Simulation summary

At the r2SCAN on HSE06 geometries level, cobalt incorporated on the yttrium sublattice in C-type Y2O3 (charge +2, spin 3, on the Y site with 6 O at a mean 2.28 Å, about C1 symmetry, nucleus: O with 1 Co at 1.85 Å and 3 Y at 2.47 to 2.59 Å, 1.85 Å from the atom with the most spin) (remark: a lower, rearranged state exists) shows a nuclear quadrupole coupling constant of ¹⁷O of -2.68 MHz and a Voronoi atomic spin population ρ of 0.447 electrons.

At the PBEsol on HSE06 geometries level, bismuth incorporated on the silicon sublattice in beta-Si3N4 (charge -2, spin 1/2, about Cs symmetry, nucleus: Si with 4 N at 1.71 to 1.74 Å, 5.66 Å from the atom with the most spin, mean of 2 alike) (remark: the isotropic part lacks core polarization) shows a Si-29 contact hyperfine constant of -5.01 MHz and an anisotropic part b of the silicon-29 hyperfine interaction (where A∥ = a + 2b) of -0.21 MHz.

At the transition-state theory with Eckart tunneling on r2SCAN-D4//ωB97X-D3(BJ) level, the gas-phase reaction of Ta(N(CH3)2)5 with CH3 to form Ta(CH3NCH2)(N(CH3)2)4 and CH4 (remark: not checked against measurements) shows a log₁₀[k_∞(100 °C)/(cm³ molec⁻¹ s⁻¹)] of -14.7, a log₁₀[k_∞(200 °C)/(cm³ molec⁻¹ s⁻¹)] of -14.4, a log₁₀[k_∞(300 °C)/(cm³ molec⁻¹ s⁻¹)] of -14.1 and a log₁₀[k_∞(400 °C)/(cm³ molec⁻¹ s⁻¹)] of -13.9.

According to PBEsol ΔSCF on HSE06 geometries, a Si atom (bonded to 4 O at 1.59 to 1.63 Å; 3.4 Å from the defect's centre; 2.5 Å into the amorphous SiO2 from the interface) at interstitial H (charge -1; 0.1 Å into the Si0.75Ge0.25 from the interface) in a stack of SiO2 on (110)-oriented Si0.75Ge0.25 strained to match the silicon lattice (remark: atoms' shifts narrowly missed their lab check; one small model of the interface; the frozen core made Si's shifts 12% too large in test molecules) has a ΔBE (Si 2p, same atom, with defect minus without) of -0.65 eV, a Si 2p core-level shift in the initial-state approximation, with respect to the same atom in the absence of the defect of -0.62 eV and a final-state relaxation contribution to the Si 2p BE shift vs. the same atom with no defect of -0.03 eV.

According to HISS, an O vacancy with added NH near the interface of SiO2 on relaxed Si0.25Ge0.75(001) (at a depth of 0.0 Å in amorphous SiO2 from interface 1) (remark: one site in one model; a metastable level in HSE06; the passivant doesn't stay bonded at the defect; its rebonding leaves an atom further out short of a bond; the same calculation in HSE06 missed its lab check) has an energy of the -1/-2 transition level relative to the valence-band edge of Si0.25Ge0.75 of 0.78 eV.

According to DFT-r2SCAN, an extra C atom in amorphous Ru70Ta30 (in one cell, at the highest saddle of the easiest endless path, with nearby atoms Ru 1.98, Ru 1.98, Ru 2.04, Ru 2.09, Ta 2.21, Ta 2.55 Å away, without zero-point energy) (remark: not checked against measurements; for H in metallic glasses such barriers are mostly above the measured ones; a learned potential made the glass) has an activation energy of permeability per atom relative to diamond of 0.97 eV and a diffusion activation energy E_D of 1.40 eV.

According to r2SCAN ΔSCF on r2SCAN+rVV10 geometries, a C atom (in C2H5; bonded to 3 H and C; one of 2 alike) of reacted AlEt3 (split into C2H5Al (on Pd) and 2 × C2H5 (on Pd)) on bare Pd(111) slab (surface coverage 0.95 nm⁻²) (remark: not checked against measurements; other products may be lower) has a core-level C 1s binding-energy shift (relative to C bonded to 3 H and C in gaseous AlEt3, after adding the adsorbate-free surface's work function) of -1.12 eV, an initial-state part of the C 1s shift (relative to C bonded to 3 H and C in gaseous AlEt3, after adding the adsorbate-free surface's work function) of 1.30 eV and a final-state (screening) part of the C 1s shift (relative to C bonded to 3 H and C in gaseous AlEt3, after adding the adsorbate-free surface's work function) of -2.42 eV.

According to r2SCAN+rVV10, a surface W atom (bonded to 10 W, and to Si of the adsorbate; level with the adsorbate-free surface's top heavy atom; one of 2 alike) beside the adsorbed product of the step SiH2* → SiH* + H* (earlier: SiH4 dissociates at its bond to H, then the fragment gives H to the face) on bare W(110) slab (surface coverage 0.88 nm⁻²) (remark: the product may have lower forms) has a minimum bond distance r_min(W–W) of 2.68 Å, a largest bond length d(W–W) of 3.32 Å and a W–Si bond length to the adsorbate of 2.45 Å.

According to harmonic transition-state theory on rev-vdW-DF2, the surface reaction N2O* → NO* + N* over Ir(111) in the presence of 3.1 adsorbed acac groups per nm² (1.61 nm² cell, acac: acetylacetonate) (remark: this method missed its lab check on clean surfaces' barriers; the layer has a lower arrangement that the search missed; the barrier may be far too high, as the path may not begin at the reactant's lowest pose; the search may have missed a lower arrangement of the layer) has a log10 of the reactive sticking probability at 300 °C, assuming no blocking by the layer of -4.4.

At the RPBE level, In diffusion along the (11-22)[1-100] symmetric tilt grain boundary in hcp Ru (remark: the same calculation in r2SCAN missed its lab check) shows a segregation energy from the energetically most favorable site in bulk ruthenium (negative if exothermic) of -0.57 eV.

At the r2SCAN on r2SCAN+rVV10 geometries level, a free-standing (-111) film of 6 cation layers cut from monoclinic (P21/c) Hf0.5Zr0.5O2 (Hf and Zr in alternate planes, bare, doped with 1 Ce for Hf per 44 Å² cell, dopants in the middle layers) (remark: not checked against measurements) shows a Ce solution energy with fluorite CeO2 as the Ce source and monoclinic HfO2 as the sink of 0.921 eV per Ce and a magnitude of the dopant-induced change in the vacuum potential step across the slab of 0.09 eV.

At the LAK on r2SCAN geometries level, an O atom (bonded to 4 In; 3.62 Å from the defect) at an O vacancy holding one H (charge +1; as H on metal; the missing O was bonded to 3 In and 1 Ga; nearest metals Ga at 1.9 Å, In at 2.3 Å, In at 2.5 Å, In at 2.8 Å and In at 3.5 Å) in amorphous multicomponent oxide with In, Ga and Zn cations in a mole ratio of 10:1:1 (remark: such values missed their lab check; a learned potential made the glass) shows a ¹⁷O quadrupolar coupling constant C_Q of 3.08 MHz.

According to r2SCAN+rVV10, the etch step *Zr + *NH2 + HCl(g) → *Zr-Cl + NH3(g) (HCl turning NH2 into NH3; once the site has reacted with 2 HCl) on clean ZrN(100) surface (surface area of 1.36 nm² per cell) (remark: not checked against measurements; a barrierless path may exist; a higher saddle may lie on the way; the saddle covers only a later part of the step; the saddle covers only part of the step) has a reverse barrier height referenced to the adsorbed products of 1.95 eV.

According to r2SCAN on HSE06 geometries, hafnium incorporated on the aluminum sublattice complexed with silicon incorporated on the aluminum sublattice in wurtzite AlN (P6_3mc) (charge +1, spin 1/2, about C1 symmetry, nucleus: Al with 4 N at 1.86 to 1.94 Å, 2.94 Å from the atom with the most spin) (remark: sensitive to the k-mesh; the isotropic part lacks core polarization) has an isotropic component of the aluminum-27 hyperfine interaction of -4.71 MHz and a b(²⁷Al) = (A_∥ − A_iso)/2 of 3.05 MHz.

According to PBEsol on HSE06 geometries, rhodium incorporated on the zirconium sublattice in monoclinic ZrO2 (P2_1/c) (charge +2, spin 3/2, about C1 symmetry, nucleus: O with 1 Rh at 1.91 Å and 2 Zr at 2.11 to 2.19 Å, 1.91 Å from the atom with the most spin, mean of 2 alike) (remark: a lower, rearranged state exists) has a ¹⁷O Fermi contact term of -2.66 MHz, an electron–nuclear dipolar coupling constant T for ¹⁷O (A∥ = A_iso + 2T) of -5.71 MHz, a nuclear quadrupole coupling constant of ¹⁷O of -5.59 MHz and a Voronoi atomic spin population ρ of 0.143 electrons.

At the rev-vdW-DF2 level, a parallel-stacked CdCl2 (top)/HfSe2 (bottom) bilayer in the AbC AbC configuration (registry given bottom first, anions in caps, strained to a shared lattice constant a) (remark: not checked against measurements; sensitive to the choice of valence shells) shows an interlayer distance between facing atomic planes of 3.040 Å.

According to B3LYP-D4/C-PCM, the intermediate in the aqueous cleavage of the Si-C bond of SiH-CH2 at a corner of the cage Si4(CH2)6, whose other corners bear H (a cluster model of SiC) by HF (3 further explicit waters, etchant at 1 mol/L, direct path with no adduct; at this point: with the bond whole) has an internuclear distance of the scissile Si–C bond to the leaving group of 1.975 Å.

At the DD-RSH-CAM level, erbium incorporated on the aluminum sublattice in InAlP2 (P-4m2) shows a sole stable charge state of 0.00 e.

At the r2SCAN+rVV10 level, chromium at an interstitial site in rock-salt PbSe shows a nearest-neighbor Cr-Se distance (charge state +2) of 2.53 Å and a nearest-neighbor Cr-Se distance (charge state +1) of 2.61 Å.

At the r2SCAN molecular dynamics level, the recoil ejection of HfCl from the surface of a-HfO2 with 6.7 OH per nm², modified by swapping OH for Cl at 0.8 per nm² (single-trajectory MD, 14.72 eV recoil of the whole HfCl group along the outward surface normal, 6 Hf-O bonds to the surface, Hf 2.19 Å below the highest atom, 1.19 nm² cell, 0 K, departing fragment including ligands taken along by the kicked atoms and excluding any that broke off) (remark: may be off, as the trajectory didn't conserve energy well; a learned potential made the glass) shows a fragment magnetic moment from atomic-sphere integration, t = 148.58 fs of 0.00 Bohr magnetons, a fragment magnetic moment from atomic-sphere integration, t = 185.18 fs of 0.00 Bohr magnetons, a fragment magnetic moment from atomic-sphere integration, t = 217.18 fs of 0.00 Bohr magnetons, a fragment magnetic moment from atomic-sphere integration, t = 251.39 fs of 0.00 Bohr magnetons and a fragment magnetic moment from atomic-sphere integration, t = 287.3 fs of 0.00 Bohr magnetons.

According to r2SCAN+rVV10, O/Ag(111) with 3.5 O atoms nm⁻² adsorbed on the originally clean surface (surface area of 0.86 nm² per cell) (remark: this method missed its lab check on level shifts) has a Φ of 5.68 eV and a change in work function from the unmodified surface of 1.18 eV.

According to DFT-HSE06, Cl on O's site in amorphous In-Ga oxide (In:Ga = 1:5) (at an O site originally bonded to Ga at 1.85 Å, Ga at 1.86 Å, In at 2.18 Å) (remark: a learned potential made the glass; not checked against measurements; one site in one model) has a Fermi level, counted upwards from the conduction band minimum, at which the ion takes two electrons and parts into a neutral O vacancy and a distant ion (charge +1) of 0.24 eV.

At the r2SCAN on HSE06 geometries level, cobalt incorporated on the hafnium sublattice in HfZrO4 (Pc) (polar orthorhombic phase, Hf and Zr in alternate (001) planes, charge -1, spin 2, about C1 symmetry, nucleus: Co with 6 O at 1.86 to 2.22 Å, part of the defect and with the most spin) (remark: transition-metal guests' couplings missed their lab check; the orbital term is left out, and may be large; in a test radical the isotropic part was over 25% off the all-electron value) shows an isotropic HFC a_iso for cobalt-59 of -133 MHz and a ⁵⁹Co dipolar hyperfine term A_dip (A_∥ = A_iso + 2A_dip) of 41.7 MHz.

At the ωB97M-V//r2SCAN+rVV10 level, the reaction O-H* + Ga(acac)3 → O-Ga(acac)2* + Hacac (first ligand exchange) on hydroxylated β-Ga2O3(010) with 5.8 terminal and 5.8 bridging OH/nm² (A = 1.37 nm² per surface cell) (remark: r2SCAN+rVV10 missed its lab check on barriers; the path ends above the lowest product, and the step's own rise may be far lower) shows an overall barrier height, largest energy difference between any state and a later, higher one, counting desorption of 1.42 eV.